DFT results

Formula; Symmetry; System; Method; Result
GeSe; -; nanosheet, +2% biaxial strain in its plane; LDA; theoretical minimum direct band gap 1.020 eV
Ga3P2As; P-4m2; +0.75% uniaxial strain along [100]; PBEsol; "E_strained − E_unstrained 0.421 meV/atom; longitudinal stress in uniaxial tension (+) or compression (−) 0.957 GPa"
Sr2Pt2Cd; Immm; -; PBE; D(E) averaged from about 0.2 eV below to about 0.2 eV above E_F 0.440 states/eV per atom
GeSi₃; P4̄m2; +2.4% biaxial strain in the (100) plane; r2SCAN; softest optical mode frequency at q = 0 (negative if unstable) 138.8 1/cm